DFT results

Ag2O3 (111) (space group Fdd2, No. 43)
functional: DFT-r2SCAN
surface formation energy: 0.85 J/m2

DyP (space group Fm-3m)
functional: DFT-r2SCAN
formation energy: -1.88 eV atom⁻¹

Sr2CuFeSn2O6 (space group Pnc2, No. 30)
functional: r²SCAN+U
crystal density: 5.72 g cm⁻³
energy above the convex hull of competing phases: 154 meV per atom

Ba3Ga(BO3)3 (space group R-3, No. 148)
functional: DFT-HSE06
calculated band gap: 5.89 eV

AgHg2AlTe4 (space group I-4, No. 82)
functional: r²SCAN+rVV10
bulk elastic modulus: 46 GPa

BaSr2Sb2O8 (space group R-3m, No. 166)
functional: DFT-HSE06
calculated band gap: 4.45 eV

SrInF5 (space group C2/c, No. 15)
functional: DFT-HSE06
calculated band gap: 6.85 eV

V5Se2S6 (space group C2/m)
functional: DFT-r2SCAN
mean atomic volume: 18.3 Å³/atom